compound, case, method, remark, "log10 of the probability of reaction per impinging gas molecule at 300 °C, provided the layer does not block it"
reaction Ru(dmpd)2* → Ru(CH3C(CH)CHC(CH2)CH3)(dmpd)* + H* on Ru(0001) precovered with 5.0 O per nm², "1.59 nm² cell, dmpd: 2,4-dimethylpentadienyl", harmonic transition-state theory on rev-vdW-DF2, "this method missed its lab check on clean surfaces' barriers; any barrier to entering the layer is left out; may be too fast, as any rise to the separated fragments isn't counted", 0.0
elementary step H₂O* → OH* + H* on CH₂CHCH₂-covered Mo(321) with 2.7 preadsorbed CH₂CHCH₂ per nm², 1.11 nm² cell, harmonic transition-state theory on optB88-vdW//rev-vdW-DF2, the same calculation in rev-vdW-DF2 missed its lab check on clean surfaces' barriers; any barrier to entering the layer is left out, -0.1
the reaction Rh(cod)(Cp)* → Rh(cyclo[CCHCHCHCH])(cod)* + H* on Rh(211) precovered with 7.9 NH per nm², "1.78 nm² cell, cod: 1,5-cyclooctadiene", harmonic transition-state theory on RPBE//rev-vdW-DF2, "may be too fast, as any rise to the separated fragments isn't counted", -19.0